Computed values

r2SCAN gives BaInSn4 in Immm, orthorhombic an interband imaginary permittivity ε″ at 3 eV of 11 and an interband imaginary permittivity ε″ at 5 eV of 5.0.
r2SCAN gives Ca2YAu6 in C2/m, monoclinic an interband imaginary permittivity ε″ at 3 eV of 8.5 and an interband imaginary permittivity ε″ at 5 eV of 6.2.
r2SCAN+rVV10 predicts that La8P3NSe4 in R-3m, rhombohedral has an interband imaginary permittivity ε″ at 3 eV of 4.7 and an interband imaginary permittivity ε″ at 5 eV of 7.2.
r2SCAN gives Ti4Rh5Ga in P4/mmm, tetragonal an interband imaginary permittivity ε″ at 3 eV of 21 and an interband imaginary permittivity ε″ at 5 eV of 13.
r2SCAN gives MoCo2Ru in P4/mmm an interband imaginary permittivity ε″ at 3 eV of 29 and an interband imaginary permittivity ε″ at 5 eV of 7.4.
r2SCAN gives TaV in Cmcm, orthorhombic an interband imaginary permittivity ε″ at 0.5 eV of 60, an interband imaginary permittivity ε″ at 0.75 eV of 51, an interband imaginary permittivity ε″ at 1 eV of 45, an interband imaginary permittivity ε″ at 1.25 eV of 41, an interband imaginary permittivity ε″ at 1.5 eV of 39 and an interband imaginary permittivity ε″ at 2 eV of 40.
r2SCAN+rVV10 predicts that AlTeSe4 in P2/m, monoclinic has an interband imaginary permittivity ε″ at 3 eV of 14 and an interband imaginary permittivity ε″ at 5 eV of 6.0.
r2SCAN predicts that TiSnS2 in P6_3/mmc, hexagonal has an interband imaginary permittivity ε″ at 3 eV of 8.5 and an interband imaginary permittivity ε″ at 5 eV of 10.
r2SCAN gives Ca3In4Ge2 in P-62m, hexagonal an interband imaginary permittivity ε″ at 0.5 eV of 24, an interband imaginary permittivity ε″ at 0.75 eV of 26, an interband imaginary permittivity ε″ at 1 eV of 26, an interband imaginary permittivity ε″ at 1.25 eV of 27, an interband imaginary permittivity ε″ at 1.5 eV of 32 and an interband imaginary permittivity ε″ at 2 eV of 32.
r2SCAN gives CaAg2Au10 in Fmmm, orthorhombic an interband imaginary permittivity ε″ at 3 eV of 7.4 and an interband imaginary permittivity ε″ at 5 eV of 5.0.
r2SCAN+rVV10 predicts that InSbTe3 in P21/m has an interband imaginary permittivity ε″ at 3 eV of 29 and an interband imaginary permittivity ε″ at 5 eV of 5.0.
r2SCAN gives LaNi4Sn12 in Im-3, cubic an interband imaginary permittivity ε″ at 3 eV of 15 and an interband imaginary permittivity ε″ at 5 eV of 5.5.
r2SCAN predicts that Ta7Nb2 in P-3m1, trigonal has an interband imaginary permittivity ε″ at 0.5 eV of 37, an interband imaginary permittivity ε″ at 0.75 eV of 11, an interband imaginary permittivity ε″ at 1 eV of 8.2, an interband imaginary permittivity ε″ at 1.25 eV of 8.6, an interband imaginary permittivity ε″ at 1.5 eV of 8.1 and an interband imaginary permittivity ε″ at 2 eV of 7.2.
r2SCAN gives Ba2AgIn3Ga4 in P-4m2, tetragonal an interband imaginary permittivity ε″ at 0.5 eV of 61, an interband imaginary permittivity ε″ at 0.75 eV of 35, an interband imaginary permittivity ε″ at 1 eV of 24, an interband imaginary permittivity ε″ at 1.25 eV of 19, an interband imaginary permittivity ε″ at 1.5 eV of 24 and an interband imaginary permittivity ε″ at 2 eV of 25.
r2SCAN gives YPtIn6 in P4/mmm, tetragonal an interband imaginary permittivity ε″ at 0.5 eV of 84, an interband imaginary permittivity ε″ at 0.75 eV of 70, an interband imaginary permittivity ε″ at 1 eV of 44, an interband imaginary permittivity ε″ at 1.25 eV of 32, an interband imaginary permittivity ε″ at 1.5 eV of 32 and an interband imaginary permittivity ε″ at 2 eV of 31.
r2SCAN gives Y3ZrIr4 in P4/mmm an interband imaginary permittivity ε″ at 3 eV of 9.6 and an interband imaginary permittivity ε″ at 5 eV of 12.
r2SCAN predicts that CaNi2In5 in Immm has an interband imaginary permittivity ε″ at 3 eV of 16 and an interband imaginary permittivity ε″ at 5 eV of 6.4.
r2SCAN predicts that Ni3RhGe2 in Pmc2_1, orthorhombic has an interband imaginary permittivity ε″ at 0.5 eV of 50, an interband imaginary permittivity ε″ at 0.75 eV of 43, an interband imaginary permittivity ε″ at 1 eV of 39, an interband imaginary permittivity ε″ at 1.25 eV of 37, an interband imaginary permittivity ε″ at 1.5 eV of 29 and an interband imaginary permittivity ε″ at 2 eV of 22.
r2SCAN+rVV10 predicts that Y4AsTe3 in Cmmm, orthorhombic has an interband imaginary permittivity ε″ at 3 eV of 4.8 and an interband imaginary permittivity ε″ at 5 eV of 9.7.
r2SCAN gives Ni2Cu in Immm, orthorhombic an interband imaginary permittivity ε″ at 3 eV of 9.9 and an interband imaginary permittivity ε″ at 5 eV of 4.1.
r2SCAN+rVV10 predicts that YScSbSe in R3m, rhombohedral has an interband imaginary permittivity ε″ at 3 eV of 8.6 and an interband imaginary permittivity ε″ at 5 eV of 8.5.
r2SCAN+U predicts that Sr2CoReO6 in R-3 has an interband imaginary permittivity ε″ at 3 eV of 1.1 and an interband imaginary permittivity ε″ at 5 eV of 3.5.
r2SCAN predicts that Ca2IrGa6 in C2/m, monoclinic has an interband imaginary permittivity ε″ at 3 eV of 17 and an interband imaginary permittivity ε″ at 5 eV of 7.5.
r2SCAN predicts that CaTa4S8 in P6_3/mmc, hexagonal has an interband imaginary permittivity ε″ at 3 eV of 6.6 and an interband imaginary permittivity ε″ at 5 eV of 8.0.
r2SCAN predicts that HfPd5 in Cmmm, orthorhombic has an interband imaginary permittivity ε″ at 0.5 eV of 35, an interband imaginary permittivity ε″ at 0.75 eV of 35, an interband imaginary permittivity ε″ at 1 eV of 35, an interband imaginary permittivity ε″ at 1.25 eV of 30, an interband imaginary permittivity ε″ at 1.5 eV of 25 and an interband imaginary permittivity ε″ at 2 eV of 22.
r2SCAN predicts that Y2SbO2 in I4/mmm, tetragonal has an interband imaginary permittivity ε″ at 3 eV of 1.1 and an interband imaginary permittivity ε″ at 5 eV of 9.5.
r2SCAN gives Y3Rh2PtIn3 in P-62m, hexagonal an interband imaginary permittivity ε″ at 3 eV of 13 and an interband imaginary permittivity ε″ at 5 eV of 6.9.
r2SCAN predicts that Ru2CuZn in P4mm, tetragonal has an interband imaginary permittivity ε″ at 0.5 eV of 48, an interband imaginary permittivity ε″ at 0.75 eV of 31, an interband imaginary permittivity ε″ at 1 eV of 29, an interband imaginary permittivity ε″ at 1.25 eV of 36, an interband imaginary permittivity ε″ at 1.5 eV of 54 and an interband imaginary permittivity ε″ at 2 eV of 39.
r2SCAN predicts that Ca2ZnIn8 in P4/mmm has an interband imaginary permittivity ε″ at 0.5 eV of 160, an interband imaginary permittivity ε″ at 0.75 eV of 82, an interband imaginary permittivity ε″ at 1 eV of 53, an interband imaginary permittivity ε″ at 1.25 eV of 47, an interband imaginary permittivity ε″ at 1.5 eV of 32 and an interband imaginary permittivity ε″ at 2 eV of 16.
r2SCAN predicts that Ti2Co2Ga in Immm, orthorhombic has an interband imaginary permittivity ε″ at 0.5 eV of 47, an interband imaginary permittivity ε″ at 0.75 eV of 41, an interband imaginary permittivity ε″ at 1 eV of 33, an interband imaginary permittivity ε″ at 1.25 eV of 27, an interband imaginary permittivity ε″ at 1.5 eV of 23 and an interband imaginary permittivity ε″ at 2 eV of 31.
r2SCAN gives Hf2Nb3P2 in C2/m, monoclinic an interband imaginary permittivity ε″ at 3 eV of 17 and an interband imaginary permittivity ε″ at 5 eV of 12.
r2SCAN gives PdPtCuSb in F-43m an interband imaginary permittivity ε″ at 3 eV of 11 and an interband imaginary permittivity ε″ at 5 eV of 6.5.